DFT results

gaseous CH2Cl2⁻, doublet, in loosely held pieces, anion of: dichloromethane by ωB97X-D3(BJ) → zero-point energy 0.641 eV, lowest harmonic wavenumber 57 cm-1, highest harmonic wavenumber 3290 cm-1
oxygen vacancy in amorphous indium–gallium–zinc oxide (In:Ga:Zn atomic ratio 1:2:1), realization no. 2 of the 171-atom cell by HISS + transition-state theory with r2SCAN prefactors (remark: a learned potential made the glass; not checked against measurements; corrected for the glass's own relaxation) → log10 of the defect's diffusivity in cm²/s (charge +2, at 100 °C) -21.0, log10 of the defect's diffusivity in cm²/s (charge +2, at 200 °C) -16.9, log10 of the defect's diffusivity in cm²/s (charge +2, at 300 °C) -14.4, log10 of the defect's diffusivity in cm²/s (charge +2, at 400 °C) -12.6
gas-phase addition of Si2H6 to WO2Cl2 to form W(SiH3O)2Cl2 by ωB97M-V//ωB97X-D3(BJ) (remark: spin-contaminated) → Eckart tunneling factor at the highest transition state (100 °C, singlet path) 1.1, Eckart tunneling factor at the highest transition state (200 °C, singlet path) 1.1, Eckart tunneling factor at the highest transition state (300 °C, singlet path) 1.1, Eckart tunneling factor at the highest transition state (400 °C, singlet path) 1
Te-alloyed polar Pca2₁ HfO2 with Te on 12.5% of cation sites, relaxed lattice parameters and positions (zero stress), one Hf28Te4O64 SQS, no configurational averaging by r2SCAN meta-GGA (remark: not checked against measurements) → lattice constant a 5.305 Å, lattice constant b 5.065 Å, lattice constant c 5.075 Å
wurtzite GaN with La on 33.3% of the cation sites, (0001) film at +2% biaxial strain, one quasi-random Ga32La16N48 cell, single domain by r2SCAN+rVV10 (remark: not checked against measurements; functionals disagree widely) → piezoelectric constant e33 1.44 C/m²
AlI3* dissociation to AlI2* + I* at the (111) surface of copper by rev-vdW-DF2 (remark: it probably has a faster way to split) → Al-I distance in the transition state (breaking bond) 3.50 Å, magnitude of the transition state's imaginary frequency (rigid slab) 62 cm-1, net Bader charge on the adsorbate in the transition state 0.15 e, zero-point correction to the forward barrier -0.01 eV
cubic cobalt disilicide (CoSi2) in Fm-3m, freestanding (111) thin film (t = 2.45 nm), 24 atomic planes, both surfaces ending in Si 0.77 Å above the adjacent Co plane as cut by r2SCAN meta-GGA → relaxed interlayer spacing (layers 1 and 2 from the top) 0.652 Å, relaxed interlayer spacing (layers 2 and 3 from the top) 0.776 Å, relaxed interlayer spacing (layers 3 and 4 from the top) 1.514 Å
clean Mo(110), surface Mo atom (bonded to 10 Mo, and to S of the adsorbate; 0.1 Å above the adsorbate-free surface's top heavy atom; one of 2 alike) beside intact adsorbed HexSH, θ = 0.89 nm⁻² by r2SCAN+rVV10 (remark: at best metastable, as a reacted form is lower) → shortest bond length Mo-Mo 2.69 Å, longest bond length Mo-Mo 3.17 Å, bond length Mo-S (to the adsorbate) 2.44 Å